Simulation summary

formula & space group & system & theory & remark & result \\
\hline
YPtSn & P31m & - & HSE12 & - & average DOS within approximately ±0.4 eV of the Fermi level 0.243 states/eV per atom \\
Sc4AgZn & P4/mmm & - & LDA & - & average DOS within approximately ±0.4 eV of the Fermi level 1.401 states/eV per atom \\
CdPbAsSb & Cm & - & vdW-DF3-opt1 & - & average DOS within approximately ±0.4 eV of the Fermi level 0.196 states/eV per atom \\
Nb$_2$Ti$_3$C$_5$ & R-3m, rhombohedral & - & SG4 & - & average DOS within approximately ±0.4 eV of the Fermi level 0.299 states/eV per atom \\
HfZr$_4$CN$_4$ & I4mm, tetragonal & - & OFR2 & doubtful & average DOS within approximately ±0.4 eV of the Fermi level 0.286 states/eV per atom \\
Sc$_2$Zn$_3$Si & Fmmm, orthorhombic & neutral scandium vacancy (next to 2 Sc, 4 Si and 8 Zn), supercell size: 36 atoms & r2SCAN+D3(BJ)-ATM & - & average DOS within approximately ±0.4 eV of the Fermi level 0.483 states/eV per atom \\
Hf4SiN3 & P63/mmc & neutral He interstitial, 64-atom cell & PBEsol & - & average DOS within approximately ±0.4 eV of the Fermi level 0.350 states/eV per atom \\
Ti$_3$Te & Pm-3n, cubic & - & r²SCAN & - & average DOS within approximately ±0.4 eV of the Fermi level 1.280 states/eV per atom \\
Y2Sc4Sn3O2 & I4/mmm & - & r2SCAN+D3(BJ) & - & average DOS within approximately ±0.4 eV of the Fermi level 0.504 states/eV per atom \\
HfNiP & Pnma & - & HSE12s & - & average DOS within approximately ±0.4 eV of the Fermi level 0.350 states/eV per atom \\
MnPd$_6$Ni & P4/mmm, tetragonal & gold-on-palladium substitution (next to 2 Mn, 2 Ni and 8 Pd), 1 out of 24 & PBEsol & - & average DOS within approximately ±0.4 eV of the Fermi level 1.315 states/eV per atom; spin polarization P close to the Fermi level -18.83 %; net spin magnetic moment per cell 23.55 μB; maximum local spin moment 3.910 μB \\
Ir2PtCuAl8 & P422 & neutral Ir vacancy (next to 8 Al and 2 Pt), 24-atom cell & TASK & - & average DOS within approximately ±0.4 eV of the Fermi level 0.328 states/eV per atom \\
Cu3Au2Sn & C2 & - & r2SCAN+SOC & - & average DOS within approximately ±0.4 eV of the Fermi level 0.271 states/eV per atom \\
RuNi$_2$Ga$_3$ & P4/mmm, tetragonal & - & PBEsol & - & average DOS within approximately ±0.4 eV of the Fermi level 0.442 states/eV per atom \\
CuAl$_7$ & P4/mmm, tetragonal & neutral copper-on-aluminum antisite defect (site 3 of 4), supercell size: 32 atoms & LDA & - & average DOS within approximately ±0.4 eV of the Fermi level 0.367 states/eV per atom \\
YSc$_2$Pd$_4$Zn & R-3m, rhombohedral & lutetium-on-yttrium substitution, 1 out of 4 & BEEF-vdW & - & average DOS within approximately ±0.4 eV of the Fermi level 0.641 states/eV per atom \\
CaRh$_2$GaGe & I4mm, tetragonal & silicon-on-gallium substitution, 1 out of 5 & N12 & - & average DOS within approximately ±0.4 eV of the Fermi level 0.402 states/eV per atom \\
Hf$_4$NiPtSi$_6$ & Fmm2, orthorhombic & - & WC & - & average DOS within approximately ±0.4 eV of the Fermi level 0.297 states/eV per atom \\
Ta2WMoP4 & P-6m2 & - & PBEsol & - & average DOS within approximately ±0.4 eV of the Fermi level 0.412 states/eV per atom \\
Ga$_4$N$_3$As & Cm, monoclinic & magnesium-on-gallium substitution (next to 3 N), 1 out of 16 & LDA & - & average DOS within approximately ±0.4 eV of the Fermi level 0.063 states/eV per atom \\
Fe$_2$Pt$_3$Ni$_3$ & Pmmm, orthorhombic & neutral platinum-on-iron antisite defect, supercell size: 32 atoms & PBEsol & - & average DOS within approximately ±0.4 eV of the Fermi level 0.975 states/eV per atom; spin polarization P close to the Fermi level -39.20 %; net spin magnetic moment per cell 33.96 μB; maximum local spin moment 3.105 μB \\
copper germanium sulfide (Cu$_2$GeS$_3$) & Imm2, orthorhombic & silicon-on-copper substitution, 10% Si-doped & PBEsol & - & average DOS within approximately ±0.4 eV of the Fermi level 0.146 states/eV per atom \\
Ti$_4$AuSiN$_2$ & P-6m2, hexagonal & neutral nitrogen-on-silicon antisite defect, supercell size: 32 atoms & PBEsol & - & average DOS within approximately ±0.4 eV of the Fermi level 0.481 states/eV per atom \\
Zr$_4$As$_3$ & I-43d, cubic & neutral zirconium self-interstitial, supercell size: 28 atoms & PBEsol & - & average DOS within approximately ±0.4 eV of the Fermi level 0.585 states/eV per atom \\